Calculated properties

crystal; case; theory; remark; isotropic ⁵³Cr hyperfine coupling a [MHz]; axial ⁵³Cr hyperfine coupling b (A∥ = a + 2b) [MHz]
alpha-Al2O3; Cr_Al defect, charge +1, spin 1, about C1 symmetry, nucleus: Cr with 6 O at 1.84 to 1.96 Å, part of the defect and with the most spin; HSE06; "transition-metal guests' couplings missed their lab check; the orbital term is left out, and may be large"; 28.4; 10.1